DFT results

Task: estimate the transition-state theory on r²SCAN+rVV10 result for the etch step (*O)3SiF + HF(g) + HF(g) → (*O)2SiF2 + *OH + HF(g) (HF breaking the Si-O back bond, with a second HF as the proton's relay) on amorphous SiO2 surface bearing 4.1 OH per square nanometre (1.45 nm² cell, Si site starting with one 1.59 Å bond to F and 1.60, 1.62 and 1.63 Å bonds to O) (remark: this method missed its lab check on barriers; a higher saddle may lie on the way; one patch of a glass that a learned potential made; one site of one small amorphous model; the reference surface relaxed to a lower form; the surface is metastable, as it has a lower form).
Answer: log10 of the rate coefficient in s⁻¹ for crossing the activation barrier from the adsorbed state, 25 °C -4.3, log10 of the rate coefficient in s⁻¹ for crossing the activation barrier from the adsorbed state, 250 °C 2.6 and log10 of the rate coefficient in s⁻¹ for crossing the activation barrier from the adsorbed state, 600 °C 6.2